First-principles data

WC predicts that GeSi11 (space group P-4m2) has a direction-averaged hole mass m_h (harmonic mean) of 0.207 m0.

DFT-LDA gives aluminium tantalate (space group Cmc2_1) (remark: doubtful) a direction-averaged hole mass m_h (harmonic mean) of 1.305 m0.

rSCAN predicts that KNaBr2 (space group P-3m1) (on the lattice of KAgBr2) has a direction-averaged hole mass m_h (harmonic mean) of 1.141 m0.

optB88-vdW predicts that SnGe3S4 (space group Pm) has a direction-averaged hole mass m_h (harmonic mean) of 0.444 m0, a polycrystalline shear modulus in the Voigt-Reuss-Hill approximation of 17.53 GPa, a Young's modulus (Voigt–Reuss–Hill average) of 42.59 GPa and a Poisson's ratio (Voigt–Reuss–Hill average) of 0.215.

DFT (PBEsol) gives BaTiO2S (space group Pm) (-0.8% uniaxial strain along [010]) a direction-averaged hole mass m_h (harmonic mean) of 0.696 m0.

DFT-LDA gives B2NP (space group P-6m2) a direction-averaged hole mass m_h (harmonic mean) of 0.084 m0.

DFT-LDA predicts that SnGe2SiO8 (space group Cmm2) has a direction-averaged hole mass m_h (harmonic mean) of 1.350 m0.

r2SCAN meta-GGA gives In2AlN3 (space group I-4m2) a direction-averaged hole mass m_h (harmonic mean) of 0.278 m0.